Simulation summary

With optB88-vdW on rev-vdW-DF2 geometries, we obtain for an ordered monolayer of the alcohol C12H26O (R-OH → RO* + ½ H2, R = dodecyl) on pristine Cu(111) (4.55 molecules per square nanometre, with 1 in the computational cell) (remark: not checked against measurements; noisy by about 0.05 eV) a work function of the uncoated surface of 5.06 eV. With r²SCAN+rVV10, we obtain for Mo/V(110) (single adatom) (remark: this method missed its lab check on barriers; the slab's magnetism may be an artefact) a hopping diffusion barrier in the easiest direction of 0.310 eV.